[transition-state theory on RPBE with r2SCAN+rVV10's prefactor] isolated Ti adatom on Cu(110) under 1.5% biaxial tensile strain (remark: not checked against measurements; the adatom is metastable, as it's lower once it enters or rearranges the surface; the prefactor is assumed, and may be tenfold off): rate per path of exchange with a surface atom (25 °C) = 1.6e+09 s⁻¹, rate per path of exchange with a surface atom (100 °C) = 7e+09 s⁻¹, rate per path of exchange with a surface atom (250 °C) = 3.8e+10 s⁻¹, rate per path of exchange with a surface atom (400 °C) = 9.7e+10 s⁻¹
[transition-state theory on PBEsol with r2SCAN+rVV10's prefactor] isolated Ag adatom on Al(111) under 3% biaxial tensile strain (remark: not checked against measurements; the prefactor is assumed, and may be tenfold off): rate per path of exchange with a surface atom (25 °C) = 190000 s⁻¹, rate per path of exchange with a surface atom (100 °C) = 4.5e+06 s⁻¹, rate per path of exchange with a surface atom (250 °C) = 1.7e+08 s⁻¹, rate per path of exchange with a surface atom (400 °C) = 1.3e+09 s⁻¹
[transition-state theory on RPBE with PBEsol's prefactor] a single Sn adatom on Mo(100) (remark: the same calculation in r2SCAN+rVV10 missed its lab check on barriers; the prefactor is assumed, and may be tenfold off): rate per path of exchange with a surface atom (25 °C) = 2.2e-12 s⁻¹, rate per path of exchange with a surface atom (100 °C) = 1.5e-07 s⁻¹, rate per path of exchange with a surface atom (250 °C) = 0.050 s⁻¹, rate per path of exchange with a surface atom (400 °C) = 57 s⁻¹
[transition-state theory on RPBE with r2SCAN+rVV10's prefactor] single W adatom on the Ta_0.75Au_0.25 top layer of Ta(110) (remark: not checked against measurements; the added element's arrangement is assumed; the prefactor is assumed, and may be tenfold off): rate per path of exchange with a surface atom (25 °C) = 0.60 s⁻¹, rate per path of exchange with a surface atom (100 °C) = 210 s⁻¹, rate per path of exchange with a surface atom (250 °C) = 170000 s⁻¹, rate per path of exchange with a surface atom (400 °C) = 6.9e+06 s⁻¹
[transition-state theory on r2SCAN+rVV10 with PBEsol's prefactor] lone In ad-atom on Pd(100) (remark: this method missed its lab check on barriers; the slab's magnetism may be an artefact; the prefactor is assumed, and may be tenfold off): rate per path of exchange with a surface atom (25 °C) = 0.0012 s⁻¹, rate per path of exchange with a surface atom (100 °C) = 1.5 s⁻¹, rate per path of exchange with a surface atom (250 °C) = 5400 s⁻¹, rate per path of exchange with a surface atom (400 °C) = 500000 s⁻¹